{"formula": "orthorhombic TaNb2MoCo2", "sg": "Fmm2", "xc": "GAM", "atomic volume [Å³ per atom]": 15.1}
{"formula": "InAuSb2", "sg": "Pmm2", "xc": "HSE12s+SOC", "atomic volume [Å³ per atom]": 24.8}